Simulation summary

DFT (r2SCAN) run on Mg3HfZrTiN6 (C2) finished: Ti–neighbour distance averaged over the 6 closest atoms = 2.125 Å, Zr–neighbour distance averaged over the 6 closest atoms = 2.201 Å
r2SCAN+D3(BJ) run on YTiBr2Cl4 (P1, #1) finished: Ti–neighbour distance averaged over the 6 closest atoms = 2.489 Å
hybrid DFT (HSE06) run on TiSn3O8 (Immm, #71) finished: Ti–neighbour distance averaged over the 6 closest atoms = 1.974 Å
DFT (r2SCAN) run on TiVNb2O8 (Immm) finished: Ti–neighbour distance averaged over the 6 closest atoms = 1.976 Å